First-principles data

| Crystal | Symmetry | Case | Method | Remark | Result |
|---|---|---|---|---|---|
| cubic BaFeO3 | Pm-3m | -0.5% biaxial strain in the (001) plane | MACE-MPA-0 (machine-learned potential) | - | strain energy 0.404 meV per atom; half-trace of the in-plane stress tensor (compression negative) -0.996 GPa |
| CoAl7 | P2/m | +3% biaxial strain in the (001) plane, other dimensions held | EAM (force field) | - | strain energy 18.73 meV per atom; half-trace of the in-plane stress tensor (compression negative) 5.641 GPa |
| hafnium tantalum molybdenum carbide HfTaMoC3 | P3m1 | +3% [1-100]/[11-20] shear strain | MACE-MPA-0 (machine-learned potential) | - | strain energy 5.902 meV per atom; shear stress τ 5.571 GPa |
| La4S5O | Cm | -2.4% biaxial strain in the (001) plane | PBE | - | strain energy 7.867 meV per atom; half-trace of the in-plane stress tensor (compression negative) -2.056 GPa |
| titanium dioxide(B) | - | (010)-plane biaxial strain: +2.4%, cell clamped out of plane | MACE-MPA-0 (machine-learned potential) | - | strain energy 15.45 meV per atom; half-trace of the in-plane stress tensor (compression negative) 7.903 GPa |
| Y2CdP2Br2 | R3m | biaxial ε_∥ = -1.5%, (0001) plane | PBE | - | strain energy 3.738 meV per atom; half-trace of the in-plane stress tensor (compression negative) -1.288 GPa |
| silica (SiO2) | I4_1/amd | under uniaxial strain of -2.4% in the [100] direction | PBEsol | - | strain energy 7.149 meV per atom; σ_uniaxial (tensile > 0) -11.12 GPa |
| Al2AsSb | R3m | (0001)-plane biaxial strain: +1.5%, cell clamped out of plane | LDA | doubtful | strain energy 5.154 meV per atom |